Computed values

- ZrN in Fm-3m, cubic, vacancy-mediated Pd diffusion, substitutional on the N site, paired with V_N: RPBE on r²SCAN geometries (remark: not checked against measurements) binding energy of the solute–vacancy pair (positive values mean binding) 0.02 eV